Calculated properties

crystal, case, method, remark, ¹⁷O quadrupole coupling constant (C_Q) [MHz]
amorphous InGaZnO4, "O atom (bonded to 2 In, 1 Ga and 1 Zn; 3.98 Å from the defect) at interstitial H (charge -1; as H on metal; nearest metals In at 1.8 Å, In at 1.8 Å, Ga at 2.7 Å, Ga at 3.1 Å and In at 3.2 Å)", LAK on r2SCAN geometries, such values missed their lab check; a learned potential made the glass; usually not the lowest form at this charge, 2.34